Relaxed structures from a DFT study of interstitial H near the interface of HfO2 on GaAs(110)

They can include metastable forms and reference structures, such as a clean host or a free molecule. Learned potentials proposed many of the starting structures, and made any amorphous part.

A periodic cell (As96Ga96H9Hf78O156, net moment 1 μB), relaxed in HSE06:
435
Lattice="11.3358 12.0234 0 -11.3358 12.0234 0 -0.0142 0.5917 27.5038" pbc="T T T"
As -4.215 12.137 0.016
As 7.046 12.143 0.001
Ga -3.098 14.307 0.116
Ga 8.211 14.298 0.121
As -10.154 12.129 0.295
As 1.246 12.137 0.299
As -4.436 16.393 0.28
As 6.894 16.396 0.29
As 1.142 4.136 0.422
Ga 2.827 14.078 0.437
Ga -8.649 14.184 0.373
As 1.315 16.066 0.434
Ga -2.606 10.358 0.492
Ga 8.686 10.37 0.471
Ga -2.847 6.173 0.622
As 7.322 8.314 0.649
Ga -8.709 10.162 0.562
Ga 2.658 10.164 0.571
Ga -2.837 18.186 0.626
As 1.278 8.104 0.72
As -4.008 8.331 0.651
As 1.273 20.101 0.716
Ga 2.575 6.036 0.796
Ga 2.618 18.054 0.795
As -1.547 2.184 2.212
Ga -5.497 12.222 2.181
Ga 5.842 12.216 2.2
As -1.517 14.21 2.2
As -7.065 14.161 2.332
Ga -0.017 0.232 2.41
As 4.303 10.249 2.373
As -7.046 10.26 2.358
Ga 0.021 12.26 2.403
As 4.292 14.148 2.419
Ga -5.691 16.202 2.397
Ga 5.651 16.205 2.414
Ga -0.098 4.121 2.51
As 4.288 6.202 2.488
Ga 5.677 8.236 2.495
Ga -5.654 8.257 2.498
Ga -0.028 16.119 2.466
As 4.311 18.241 2.499
As -1.432 6.174 2.583
As -1.367 10.255 2.573
As -1.394 18.165 2.563
As -1.4 22.268 2.557
Ga -0.085 8.202 2.715
Ga -0.095 20.226 2.702
As -4.276 12.212 4.341
Ga -2.831 14.192 4.3
Ga 8.493 14.188 4.318
As 1.453 4.161 4.407
Ga 2.864 10.249 4.405
Ga -8.477 10.253 4.396
As -9.916 12.248 4.416
As 1.428 12.247 4.43
As 7.064 12.198 4.356
Ga -8.421 14.191 4.403
Ga 2.915 14.193 4.449
As -4.275 16.178 4.411
As 1.463 16.188 4.412
As 7.062 16.185 4.428
Ga -2.899 6.181 4.524
Ga 2.848 6.19 4.489
As -4.26 8.222 4.502
As 7.082 8.195 4.493
Ga -2.855 10.237 4.506
Ga 8.476 10.218 4.507
Ga -2.877 18.181 4.503
Ga 2.853 18.222 4.487
As 1.468 8.216 4.563
As 1.462 20.243 4.551
As -1.419 2.19 6.342
As -1.418 14.215 6.335
Ga 0.012 0.198 6.448
Ga 0.018 4.182 6.4
As -7.098 10.224 6.429
As 4.245 10.214 6.434
Ga -5.659 12.209 6.37
Ga 5.679 12.202 6.379
Ga -5.662 16.195 6.443
Ga 0.021 16.207 6.397
As -1.411 6.19 6.467
As 4.27 6.187 6.487
Ga -5.681 8.222 6.486
Ga 0.006 8.202 6.532
Ga 5.661 8.208 6.48
As -1.402 10.212 6.487
Ga 0.012 12.221 6.453
As -7.079 14.201 6.456
As 4.266 14.199 6.482
Ga 5.672 16.202 6.454
As -1.408 18.211 6.462
As 4.27 18.218 6.489
Ga 0.009 20.224 6.527
As -1.4 22.231 6.484
As 1.45 4.196 8.385
Ga -8.512 10.223 8.448
Ga 2.827 10.219 8.45
As -4.23 12.195 8.362
As 7.109 12.193 8.369
Ga -2.827 14.213 8.353
Ga 8.508 14.214 8.36
As -4.253 16.21 8.448
As 1.451 16.22 8.384
Ga -2.833 6.196 8.466
Ga 2.859 6.197 8.5
As -4.247 8.215 8.475
As 1.438 8.192 8.514
As 7.091 8.212 8.472
Ga -2.799 10.199 8.504
Ga 8.54 10.196 8.502
As -9.939 12.214 8.488
As 1.4 12.212 8.491
Ga -8.499 14.195 8.464
Ga 2.837 14.195 8.478
As 7.084 16.212 8.457
Ga -2.833 18.217 8.46
Ga 2.859 18.222 8.5
As 1.438 20.216 8.511
As -1.366 2.214 10.337
Ga -5.667 12.198 10.341
Ga 5.67 12.197 10.346
As -1.365 14.236 10.332
Ga 0.058 4.209 10.372
Ga -5.713 16.207 10.44
Ga 0.058 16.231 10.371
Ga 5.623 16.208 10.448
As -1.411 6.183 10.458
As 4.257 6.218 10.524
Ga -5.693 8.245 10.459
Ga 0.048 8.151 10.535
Ga 5.645 8.243 10.457
As -7.143 10.228 10.47
As -1.346 10.169 10.512
As 4.194 10.227 10.473
Ga 0.016 12.216 10.547
As -7.103 14.186 10.48
As 4.234 14.185 10.489
As -1.41 18.206 10.452
As 4.257 18.241 10.524
Ga 0.049 20.174 10.532
As -1.344 22.193 10.511
Ga 0.016 24.241 10.546
As -4.057 12.191 12.202
As 7.281 12.192 12.206
Ga -2.845 14.309 12.249
As 1.523 4.177 12.333
Ga 8.49 14.311 12.254
As 1.523 16.2 12.333
Ga -2.957 6.221 12.363
As -4.312 16.225 12.438
As 7.021 16.225 12.446
Ga -2.954 18.244 12.359
As -4.316 8.238 12.462
As 7.022 8.238 12.459
Ga -2.768 10.127 12.503
Ga 8.57 10.127 12.502
Ga -8.603 10.217 12.496
Ga 2.734 10.217 12.499
As 1.452 8.121 12.572
As -9.976 12.24 12.643
As 1.359 12.238 12.644
Ga -8.429 14.16 12.584
Ga 2.905 14.159 12.589
As 1.452 20.144 12.569
Ga 2.969 6.151 12.653
Ga 2.969 18.174 12.651
Ga -5.657 12.106 13.932
Ga 5.68 12.107 13.935
As -1.322 2.346 14.202
Ga -0.01 4.503 14.153
As -1.323 14.369 14.198
Ga -0.01 16.525 14.154
As -1.666 6.247 14.408
Ga -0.158 8.202 14.423
As -7.179 10.241 14.41
As 4.159 10.241 14.41
As -1.663 18.273 14.404
Ga -0.154 20.226 14.422
Ga -5.695 8.252 14.515
Ga 5.645 8.254 14.512
Ga -5.643 16.189 14.529
Ga 5.69 16.188 14.539
Ga -0.213 12.238 14.631
Ga 11.124 12.24 14.631
As -6.989 14.09 14.563
As 4.346 14.088 14.567
As -1.543 10.201 14.683
As -1.539 22.225 14.682
As 4.295 6.19 14.754
As 4.288 18.213 14.755
H -2.37 14.431 15.289
H 8.97 14.43 15.297
O 1.147 5.055 15.443
O 1.146 17.072 15.447
O -4.863 11.688 15.603
O 6.476 11.692 15.606
H -4.74 8.47 15.736
H 6.601 8.474 15.732
O -4.316 16.16 15.96
O 7.017 16.156 15.97
O 0.402 8.027 16.317
O 0.406 20.048 16.315
O 0.083 0.744 16.516
O 0.087 12.766 16.513
Hf -6.963 11.945 16.619
Hf 4.371 11.947 16.619
Hf -3.008 5.62 16.738
Hf -3.006 17.648 16.733
Hf 1.571 6.265 16.826
Hf 1.576 18.286 16.825
O -2.673 7.893 17.217
O -2.673 19.926 17.213
O -2.275 3.822 17.313
Hf -1.099 9.07 17.335
O -2.271 15.851 17.304
Hf -1.096 21.099 17.33
O -4.801 6.306 17.444
Hf -4.1 11.622 17.385
Hf 7.23 11.619 17.39
O -4.8 18.334 17.434
O -8.596 10.773 17.485
O 2.738 10.774 17.485
O -8.253 13.234 17.467
O -5.472 13.228 17.469
O 3.084 13.233 17.471
O 5.863 13.229 17.473
O 3.24 7.503 17.634
Hf -0.943 14.365 17.645
Hf -4.406 14.899 17.617
Hf 6.928 14.898 17.634
O 3.245 19.523 17.64
Hf -0.943 2.341 17.651
O 2.9 4.93 17.701
O -2.801 13.344 17.686
O 8.537 13.341 17.706
O 2.901 16.952 17.708
O -5.963 10.528 17.78
O 5.371 10.528 17.776
O -2.355 10.664 17.812
O 8.977 10.665 17.818
O -6.237 15.815 17.865
O 5.099 15.817 17.873
Hf 4.642 5.956 18.005
Hf 4.643 17.975 18.023
O 0.253 5.561 18.066
Hf -10.034 12.214 18.061
Hf 1.302 12.215 18.061
O 0.256 17.587 18.066
O 1.085 2.476 18.211
O 1.085 14.5 18.21
Hf -8.128 15.061 18.383
Hf 3.213 15.059 18.39
Hf -7.631 9.312 18.477
Hf 3.705 9.312 18.477
O -2.611 5.955 18.744
O 0.059 10.435 18.68
O -2.61 17.988 18.735
O 0.065 22.462 18.673
Hf -3.906 7.57 18.934
Hf -3.91 19.601 18.925
O -0.513 0.952 19.135
O -0.705 7.952 19.063
O -0.517 12.974 19.128
O -0.702 19.983 19.058
O -6.05 7.763 19.239
O 5.28 7.766 19.228
O -4.069 11.794 19.487
O 7.258 11.798 19.494
Hf -1.999 11.706 19.597
Hf 9.33 11.717 19.597
Hf -0.784 17.976 19.645
O -0.91 3.475 19.684
Hf -0.784 5.944 19.65
O -4.165 15.25 19.655
O 7.161 15.252 19.672
O -0.913 15.495 19.675
O 2.156 9.089 19.866
O -3.648 9.279 19.875
O 7.676 9.282 19.88
O 2.155 21.112 19.866
O -9.395 12.712 19.987
O 1.939 12.716 19.988
O -6.995 14.178 20.041
O -6.411 17.269 19.975
O 4.917 17.264 19.996
O 2.253 3.767 20.05
O 4.344 14.178 20.052
O 2.256 15.786 20.053
O -7.126 10.363 20.219
O 4.21 10.369 20.219
Hf 0.729 2.422 20.443
Hf 0.165 9.168 20.377
Hf 0.725 14.447 20.435
Hf 0.165 21.199 20.374
Hf -5.053 10.481 20.64
Hf 6.28 10.489 20.653
O -4.078 6.825 20.836
O -4.086 18.85 20.823
Hf -2.553 3.403 20.938
Hf -2.551 15.424 20.931
Hf -5.797 15.489 20.944
O -2.389 13.281 20.976
O 8.945 13.286 20.979
Hf 5.532 15.485 20.979
O 0.671 6.382 21.056
O -1.208 10.606 21.086
O 0.673 18.404 21.052
O -1.211 22.636 21.081
O -1.926 5.294 21.238
Hf -7.836 12.619 21.241
Hf 3.496 12.622 21.249
O -1.93 17.317 21.225
Hf 5.261 6.81 21.253
Hf 5.269 18.836 21.263
O 3.292 7.072 21.452
O 3.297 19.097 21.455
Hf 2.267 5.168 21.568
O -5.904 12.111 21.595
O 5.425 12.113 21.619
Hf 2.274 17.191 21.569
O -1.279 8.048 21.689
Hf -8.211 9.168 21.745
Hf 3.123 9.169 21.744
O -1.278 20.078 21.677
O -6.044 8.834 21.887
O 5.286 8.832 21.883
O 0.172 1.293 22.091
O 0.915 3.692 22.127
O 0.169 13.316 22.084
O 0.908 15.719 22.118
O -4.113 16.362 22.112
O 7.225 16.36 22.128
O 1.143 8.919 22.231
O -7.218 16.308 22.226
O 1.143 20.945 22.23
O -3.809 10.842 22.335
O 7.526 10.85 22.344
O 4.111 16.298 22.256
Hf -3.152 6.26 22.595
O -8.271 11.068 22.565
O 3.059 11.064 22.566
O -8.445 13.9 22.579
O 2.898 13.891 22.599
Hf -3.165 18.284 22.578
Hf -2.136 9.578 22.742
O -5.394 14.347 22.689
O 5.935 14.343 22.721
Hf -2.14 21.604 22.737
O -2.015 2.993 22.86
Hf -1.659 12.928 22.87
Hf 9.678 12.93 22.872
O -2.018 15.017 22.857
Hf 0.203 7.248 23.069
Hf 0.196 19.271 23.058
O -5.452 6.512 23.185
O -5.457 18.534 23.174
O -3.586 8.269 23.345
O -3.592 20.292 23.334
O 1.789 5.894 23.394
Hf -5.069 12.271 23.387
Hf 6.263 12.275 23.411
O 1.785 17.925 23.385
O -1.335 6.051 23.636
O -1.353 18.081 23.616
Hf 0.964 14.432 23.745
Hf 0.977 2.401 23.756
O -1.307 11.147 23.799
O -1.313 23.17 23.796
Hf 5.806 8.649 23.912
Hf -5.525 8.653 23.919
O -7.802 8.85 23.949
Hf -7.101 15.068 23.922
O 3.531 8.843 23.953
O -3.424 13.164 24.037
O 7.917 13.165 24.049
Hf 4.232 15.061 23.974
Hf -3.739 15.206 24.007
Hf 7.608 15.21 24.022
O -1.073 8.604 24.179
O -1.086 20.623 24.174
O -5.785 10.61 24.312
O 5.543 10.603 24.305
O -6.74 12.978 24.43
O -3.511 5.32 24.494
O 4.595 12.971 24.491
O -3.529 17.34 24.477
O -0.604 1.443 24.61
Hf -7.905 11.371 24.558
Hf 3.423 11.369 24.559
O -0.608 13.468 24.61
O -9.608 12.419 24.677
O 1.727 12.43 24.671
O 4.01 5.042 24.765
O 2.429 15.242 24.841
O 4.013 17.063 24.798
O 2.468 3.179 24.875
O 0.213 4.205 24.886
O 0.187 16.253 24.894
O -5.424 15.545 25.012
O 5.928 15.56 25.021
O 0.881 7.277 25.173
Hf -5.519 17.702 25.19
Hf 5.824 17.706 25.2
O 0.868 19.295 25.166
Hf 2.044 5.234 25.293
O 0.964 9.869 25.333
Hf 2.032 17.273 25.288
O 0.938 21.885 25.337
Hf -1.487 5.082 25.397
Hf -0.024 11.665 25.396
Hf -1.516 17.113 25.372
Hf -0.036 23.685 25.401
O -5.64 7.621 25.563
O 5.683 7.614 25.555
Hf 2.548 8.532 25.677
Hf 2.531 20.556 25.663
O -2.503 3.381 25.801
O -2.517 15.403 25.786
Hf -0.604 8.569 26.083
Hf -0.619 20.593 26.08
O -7.946 10.294 26.311
O 3.416 10.308 26.318
O 3.099 6.752 26.43
O 3.1 18.794 26.42
O -1.618 6.799 26.565
O -1.318 10.426 26.599
O -1.61 18.804 26.565
O -1.349 22.444 26.59
H 3.884 14.647 26.795
H -4.915 8.902 26.954
H 6.412 8.85 26.954
H -6.694 12.579 26.966
H -7.385 12.885 27.011

A periodic cell (As96Ga96H9Hf78O156, charge -1), relaxed in HSE06:
435
Lattice="11.3358 12.0234 0 -11.3358 12.0234 0 -0.0142 0.5917 27.5038" pbc="T T T"
As -4.245 12.121 0.013
As 7.064 12.114 0.005
Ga -3.009 14.231 0.134
Ga 8.214 14.28 0.102
As -10.088 12.107 0.311
As 1.273 12.1 0.316
As 6.901 16.382 0.284
As 1.372 4.003 0.416
Ga -8.474 14.034 0.413
Ga 2.856 14.041 0.44
As 1.365 16.038 0.449
As -4.218 16.334 0.415
Ga 8.708 10.348 0.481
Ga -2.62 10.354 0.496
Ga -2.82 6.138 0.638
Ga -8.669 10.142 0.572
Ga 2.664 10.108 0.568
Ga 2.758 5.941 0.723
As 1.341 8.004 0.706
As -3.98 8.295 0.658
As 7.388 8.268 0.66
Ga -2.704 18.175 0.688
As 1.303 20.088 0.725
Ga 2.645 18.039 0.799
As -1.502 2.166 2.185
Ga -5.458 12.203 2.203
Ga 5.867 12.186 2.202
As -1.45 14.156 2.229
Ga 0.027 0.21 2.405
Ga 0.011 4.068 2.432
As -7.002 10.236 2.367
As 4.336 10.212 2.36
Ga 0.07 12.215 2.429
As -6.996 14.139 2.397
As 4.324 14.12 2.421
Ga -5.591 16.17 2.426
Ga 5.676 16.182 2.414
As 4.381 6.173 2.49
Ga -5.617 8.23 2.507
Ga 5.737 8.214 2.496
Ga 0.025 16.081 2.476
As 4.341 18.222 2.505
As -1.355 6.114 2.559
As -1.337 10.219 2.56
As -1.293 18.157 2.625
As -1.361 22.255 2.564
Ga -0.039 8.169 2.677
Ga -0.031 20.231 2.731
Ga -2.779 14.161 4.318
Ga 8.54 14.171 4.296
As 1.494 4.14 4.394
Ga -8.428 10.244 4.406
Ga 2.911 10.211 4.401
As -9.877 12.232 4.423
As -4.222 12.178 4.354
As 1.479 12.208 4.447
As 7.105 12.18 4.351
Ga -8.378 14.175 4.424
As 1.507 16.16 4.428
As 7.1 16.161 4.42
Ga -2.835 6.14 4.5
Ga 2.899 6.165 4.463
As -4.203 8.184 4.497
As 1.504 8.185 4.544
As 7.135 8.177 4.5
Ga -2.804 10.204 4.507
Ga 8.52 10.204 4.514
Ga 2.955 14.164 4.454
As -4.214 16.152 4.458
Ga -2.826 18.16 4.525
Ga 2.889 18.2 4.494
As 1.519 20.236 4.577
As -1.383 2.174 6.333
Ga 0.059 4.165 6.385
As -7.047 10.207 6.435
As 4.288 10.191 6.433
Ga -11.286 12.207 6.449
Ga -5.61 12.191 6.376
Ga 5.72 12.182 6.374
As -1.371 14.191 6.352
Ga 0.061 16.187 6.409
Ga 5.712 16.183 6.449
As -1.372 6.169 6.462
As 4.307 6.167 6.48
Ga -5.634 8.197 6.479
Ga 0.051 8.178 6.521
Ga 5.704 8.185 6.479
As -1.358 10.186 6.492
Ga 0.055 12.196 6.463
As -7.034 14.182 6.47
As 4.306 14.178 6.484
Ga -5.619 16.179 6.465
As -1.363 18.195 6.484
As 4.309 18.199 6.493
Ga 0.049 20.211 6.54
As -1.361 22.217 6.492
As 1.484 4.182 8.377
Ga -8.472 10.21 8.448
Ga 2.864 10.202 8.447
As -4.191 12.181 8.372
As 7.142 12.179 8.368
Ga -2.789 14.2 8.364
Ga 8.542 14.2 8.351
As 1.488 16.206 8.395
Ga -2.799 6.181 8.459
Ga 2.896 6.183 8.493
As -4.213 8.199 8.475
As 1.473 8.176 8.512
As 7.124 8.196 8.476
Ga -2.762 10.182 8.504
Ga 8.572 10.182 8.504
As -9.903 12.2 8.49
As 1.437 12.194 8.501
Ga -8.464 14.181 8.466
Ga 2.872 14.179 8.477
As -4.217 16.197 8.47
As 7.116 16.198 8.455
Ga -2.797 18.204 8.473
Ga 2.895 18.209 8.504
As 1.476 20.205 8.523
As -1.335 2.204 10.332
Ga -5.637 12.19 10.345
Ga 5.698 12.187 10.343
As -1.331 14.227 10.342
Ga 0.089 4.199 10.363
Ga 0.09 16.223 10.379
Ga 5.65 16.198 10.444
As -1.382 6.172 10.454
As 4.281 6.208 10.527
Ga 0.078 8.14 10.533
Ga -5.665 8.235 10.455
Ga 5.671 8.232 10.456
As -7.114 10.22 10.474
As -1.316 10.159 10.515
As 4.222 10.216 10.473
Ga -11.29 12.207 10.545
As -7.076 14.177 10.484
As 4.262 14.176 10.489
Ga -5.686 16.199 10.452
As -1.378 18.197 10.464
As 4.284 18.233 10.531
Ga 0.079 20.166 10.541
As -1.315 22.184 10.513
Ga 0.046 12.205 10.553
As -4.034 12.19 12.208
As 7.304 12.189 12.203
Ga 8.516 14.307 12.248
As 1.545 4.174 12.329
Ga -2.819 14.306 12.254
As 1.546 16.199 12.344
Ga -2.935 6.216 12.357
As -4.288 16.218 12.447
As 7.045 16.219 12.441
Ga -2.931 18.239 12.364
As -4.292 8.235 12.457
As 7.048 8.235 12.456
Ga -2.748 10.125 12.5
Ga 8.592 10.125 12.499
Ga -8.579 10.212 12.5
Ga 2.755 10.21 12.499
As 1.468 8.117 12.578
As -9.956 12.233 12.645
Ga -8.411 14.153 12.582
Ga 2.922 14.153 12.584
As 1.473 20.141 12.581
Ga 2.99 6.149 12.66
As 1.378 12.231 12.654
Ga 2.993 18.173 12.662
Ga -5.637 12.106 13.938
Ga 5.696 12.107 13.928
Ga 0.008 4.516 14.145
As -1.3 2.355 14.197
As -1.304 14.376 14.204
Ga 0.01 16.532 14.163
As -1.658 6.25 14.408
Ga -0.153 8.208 14.425
As -7.157 10.239 14.412
As 4.179 10.239 14.407
As -1.65 18.272 14.411
Ga -0.145 20.228 14.429
Ga -5.673 8.25 14.511
Ga 5.67 8.256 14.508
Ga -5.626 16.185 14.533
Ga 5.702 16.189 14.527
Ga -0.206 12.244 14.642
Ga 11.132 12.242 14.629
As -6.974 14.087 14.558
As 4.361 14.087 14.556
As -1.535 10.207 14.682
As -1.528 22.227 14.678
As 4.325 6.19 14.754
As 4.313 18.211 14.76
H -2.348 14.439 15.299
H 8.991 14.438 15.291
O 1.174 5.098 15.413
O 1.155 17.094 15.458
O -4.847 11.701 15.608
O 6.489 11.706 15.594
H -4.712 8.473 15.725
H 6.627 8.483 15.725
O -4.314 16.154 15.966
O 7.011 16.161 15.964
O 0.39 8.043 16.319
O 0.398 20.06 16.324
O 0.07 0.744 16.509
O 0.068 12.772 16.525
Hf -6.975 11.959 16.622
Hf 4.353 11.966 16.612
Hf -3.021 5.631 16.736
Hf -3.012 17.653 16.737
Hf 1.552 6.283 16.832
Hf 1.543 18.296 16.86
O -2.693 7.912 17.211
O -2.675 19.94 17.203
O -2.288 3.836 17.308
Hf -1.115 9.089 17.338
O -2.281 15.857 17.316
Hf -1.101 21.114 17.339
O -4.819 6.312 17.434
Hf -4.116 11.627 17.4
Hf 7.215 11.629 17.386
O -4.807 18.338 17.424
O -8.607 10.784 17.48
O 2.721 10.789 17.466
O -8.272 13.245 17.46
O -5.492 13.233 17.476
O 3.06 13.247 17.468
O 5.839 13.238 17.462
Hf -0.966 2.345 17.648
O 3.216 7.513 17.622
Hf -4.424 14.906 17.637
Hf 6.906 14.907 17.629
O 3.221 19.53 17.633
O 2.88 4.942 17.695
O -2.822 13.354 17.706
O 8.509 13.357 17.69
Hf -0.963 14.374 17.67
O 2.874 16.963 17.73
O -5.978 10.533 17.77
O 5.352 10.542 17.752
O -2.369 10.68 17.834
O 8.967 10.683 17.815
O -6.259 15.823 17.847
O 5.072 15.823 17.858
O 0.213 5.56 18.037
Hf 4.627 5.964 17.983
Hf 4.623 17.979 18.014
Hf -10.054 12.218 18.06
Hf 1.281 12.216 18.07
O 0.219 17.592 18.086
O 1.06 2.478 18.203
O 1.059 14.508 18.222
Hf -8.146 15.072 18.383
Hf 3.187 15.065 18.401
Hf -7.646 9.32 18.476
Hf 3.689 9.329 18.464
O -2.637 5.97 18.735
O 0.065 10.432 18.666
O -2.626 18.002 18.726
O 0.065 22.464 18.662
Hf -3.932 7.586 18.923
Hf -3.918 19.627 18.91
O -0.733 7.958 19.054
O -0.541 12.976 19.147
O 10.791 12.976 19.126
O -0.719 19.995 19.065
O -6.078 7.762 19.227
O 5.273 7.812 19.176
O -4.101 11.813 19.501
O 7.226 11.819 19.484
Hf -0.808 5.944 19.636
Hf -2.037 11.733 19.628
Hf 9.293 11.727 19.609
O -0.937 3.48 19.672
O -4.193 15.267 19.666
O 7.137 15.259 19.664
O -0.942 15.502 19.702
Hf -0.824 17.987 19.673
O 2.141 9.099 19.855
O -3.692 9.294 19.87
O 7.668 9.313 19.866
O 2.145 21.118 19.865
O 2.215 3.784 20.03
O -9.419 12.721 19.983
O 1.914 12.724 19.995
O -7.021 14.195 20.039
O 4.325 14.182 20.048
O -6.438 17.288 19.956
O 4.899 17.264 19.991
O 2.231 15.784 20.067
O -7.138 10.377 20.214
O 4.181 10.416 20.195
Hf 0.702 2.43 20.434
Hf 0.148 9.167 20.369
Hf 0.151 21.216 20.381
Hf 0.695 14.45 20.456
Hf -5.077 10.501 20.663
Hf 6.258 10.5 20.655
O -4.104 6.835 20.821
O -4.089 18.871 20.791
Hf -2.577 3.41 20.933
O 0.64 6.414 21.024
O -2.421 13.295 21.007
O 8.915 13.3 20.974
Hf -2.588 15.45 20.964
Hf -5.837 15.519 20.964
Hf 5.512 15.487 20.983
O -1.228 10.601 21.075
O 0.647 18.401 21.062
O -1.214 22.663 21.083
O -1.953 5.303 21.223
Hf 5.249 6.871 21.197
Hf -7.86 12.636 21.242
Hf 3.48 12.622 21.244
O -1.984 17.34 21.244
Hf 5.245 18.84 21.253
O 3.267 7.09 21.424
O 3.276 19.097 21.45
Hf 2.249 5.193 21.546
O -5.928 12.135 21.612
O 5.409 12.118 21.628
Hf 2.251 17.196 21.575
O -1.312 8.064 21.687
Hf 3.106 9.184 21.732
O -1.266 20.119 21.669
Hf 3.107 21.196 21.743
O -6.064 8.839 21.88
O 5.261 8.881 21.851
O 0.132 1.302 22.08
O 0.88 3.706 22.103
O 0.122 13.336 22.108
O 0.887 15.724 22.133
O -4.168 16.367 22.121
O 7.197 16.367 22.114
O 1.119 8.932 22.224
O -7.289 16.286 22.199
O 1.136 20.943 22.233
O -3.827 10.868 22.346
O 7.549 10.894 22.318
O 4.09 16.297 22.256
Hf -3.184 6.274 22.579
O -8.293 11.071 22.556
O 3.031 11.074 22.56
O -8.485 13.896 22.583
O 2.881 13.888 22.604
Hf -3.274 18.292 22.626
Hf -2.159 9.601 22.745
O 5.916 14.346 22.724
O -5.452 14.374 22.727
Hf -2.148 21.614 22.74
O -2.045 2.998 22.857
Hf 9.643 12.925 22.87
Hf -1.716 12.97 22.916
O -2.076 15.046 22.893
Hf 0.165 7.264 23.053
O -5.463 18.601 23.056
Hf 0.165 19.272 23.06
O -5.48 6.518 23.177
O -3.613 8.281 23.328
O -3.602 20.322 23.339
O 1.727 5.907 23.355
Hf 6.253 12.247 23.418
Hf -5.109 12.3 23.414
O 1.757 17.928 23.385
O -1.379 6.07 23.614
O -1.414 18.121 23.623
Hf 0.927 2.422 23.736
O -1.335 11.171 23.807
O 10.019 11.153 23.802
Hf 0.935 14.441 23.759
Hf 5.773 8.541 23.919
Hf -5.547 8.664 23.913
O -7.812 8.847 23.945
O 3.507 8.825 23.921
Hf -7.149 15.088 23.941
Hf 4.205 15.06 23.974
Hf 7.569 15.205 24.007
O -3.473 13.194 24.069
O 7.894 13.165 24.056
Hf -3.816 15.268 24.055
O -1.117 8.617 24.189
O -1.086 20.641 24.182
O -5.81 10.615 24.301
O 5.523 10.564 24.26
O -3.549 5.323 24.475
Hf 3.421 11.378 24.546
O -6.78 12.976 24.474
O 4.592 12.97 24.5
O -3.581 17.332 24.53
O -0.636 1.45 24.61
Hf -7.941 11.379 24.552
O -0.629 13.486 24.642
O 3.947 5.05 24.656
O -9.637 12.435 24.662
O 1.708 12.429 24.673
O 2.394 3.203 24.848
O 3.984 17.067 24.786
O 0.157 4.233 24.88
O 2.404 15.248 24.851
O 0.15 16.284 24.905
O 5.899 15.568 25.022
O 0.84 7.286 25.147
O -5.496 15.524 25.093
Hf 5.793 17.712 25.189
O 0.881 19.318 25.162
Hf 2.018 5.248 25.254
O 0.922 9.874 25.326
Hf 2.002 17.281 25.29
O 0.958 21.905 25.345
Hf -1.543 5.09 25.363
Hf -0.043 11.675 25.404
Hf -1.584 17.127 25.369
Hf -0.041 23.701 25.4
O 5.712 7.542 25.576
O -5.656 7.629 25.558
Hf 2.506 8.557 25.63
Hf -5.742 17.571 25.649
Hf 2.545 20.564 25.672
O -2.54 3.377 25.784
O -2.529 15.38 25.797
Hf -0.619 8.568 26.086
Hf -0.598 20.603 26.08
O 3.089 6.794 26.329
O -7.92 10.314 26.312
O 3.402 10.31 26.291
O 3.102 18.794 26.421
O -1.606 6.77 26.569
O -1.325 10.429 26.613
O -1.563 18.81 26.578
O -1.326 22.454 26.602
H -7.458 14.457 26.759
H 3.902 14.606 26.788
H 6.503 8.741 26.949
H -4.887 8.833 26.962
H -6.743 17.108 27.158
